Simulation summary

1. BiSn2Te2 [I4/mmm], temperature: 800: PET-MAD difference between the largest and the smallest expansion along the cell's axes, from 300 K to 800 K, in dynamics under a universal potential 0.7 10⁻⁶/K